Computed values

compound & symmetry & case & functional & remark & electron effective mass m* [mₑ] & lab value \\
\hline
MgZnW2O8 & P2, no. 3 & -1% axial strain in the [001] direction & DFT (PBEsol) & - & 1.61 & - \\
B-Ta2O5 & C2/c & +2.4% biaxial strain in the (001) plane & DFT (PBEsol) & doubtful & 1.79 & - \\
Pb2HfSnO6 & Pmm2, no. 25 & - & r2SCAN meta-GGA & - & 0.35 & - \\
barium fluorohydride & F-43m, no. 216 & - & DFT-LDA & - & 1.58 & - \\
W2Mo2S7Se & Cm, no. 8 & - & PBE+D3(BJ) & doubtful & 0.56 & - \\
Al3As2Sb & P3m1, no. 156 & at the lattice parameters of Ga3As2Sb & DFT (PBEsol) & - & 0.32 & - \\
Sr2ZrSnO6 & P4/m, no. 83 & +1% (001) biaxial strain & DFT (PBEsol) & - & 0.44 & - \\
YGaN2 & R-3m, no. 166 & - & LAK & - & 0.45 & - \\
titanium disulphide & I-42d, no. 122 & - & DFT (PBEsol) & - & 1.29 & TiS2 (C6, P-3m1): electron mass = 1.5 m_e (single crystal, 9e+20 carriers per cm³, 298 K, n-type, Ti-rich) \\
Ca2ScVO6 & I4/m & +1% biaxial strain in the (001) plane & r²SCAN+rVV10 & - & 1.03 & - \\
BaPbTi2O6 & Pmm2, no. 25 & +3% (001) biaxial strain & DFT (PBEsol) & doubtful & 0.70 & - \\
Mn2BiBr & P3m1 & - & DFT (PBE) & - & 0.36 & - \\
ScYAlN3 & I4mm, no. 107 & - & DFT (PBEsol) & doubtful: the gap is so narrow that the bands may be inverted & 0.18 & - \\
TiSiC2 & Cm, no. 8 & - & r2SCAN meta-GGA & doubtful & 4.80 & - \\
SrZnHf2O6 & P4/mmm, no. 123 & - & DFT (PBEsol) & - & 0.28 & - \\
3C-carborundum & - & -0.75% axial strain in the [110] direction & DFT (PBE) & - & 0.29 & unstrained SiC (zincblende, F-43m): electron mass = 0.31 m_e \\